Computed values

GGA-PBEsol run on Cd3ZnS3Te [P3m1], (11-20) surface, 10.3 Å film finished: surface energy per unit area = 0.20 J/m^2